{"formula": "Li2CoRhO4", "sg": "C2/m", "case": "-1.5% biaxial strain in the (100) plane, other dimensions held", "xc": "DFT (PBE)", "strain energy [meV per atom]": 5.440, "average in-plane stress (tensile positive) [GPa]": -6.372}
{"formula": "orthorhombic Mo₂WSi₆", "sg": "C222, no. 21", "case": "(010) in-plane biaxial strain of +1%", "xc": "DFT (PBEsol)", "strain energy [meV per atom]": 4.153, "average in-plane stress (tensile positive) [GPa]": 5.058}
{"formula": "rhombohedral AlIn₃As₄", "sg": "R3m, no. 160", "case": "-2.4% (0001) biaxial strain, out-of-plane dimension fixed", "xc": "PBE+D3(BJ)", "strain energy [meV per atom]": 14.18, "average in-plane stress (tensile positive) [GPa]": -3.681}
{"formula": "tetragonal NbScBa₂O₆", "sg": "P4/mmm, no. 123", "case": "(001) in-plane biaxial strain of -3%", "xc": "r2SCAN meta-GGA", "strain energy [meV per atom]": 31.67, "average in-plane stress (tensile positive) [GPa]": -12.35}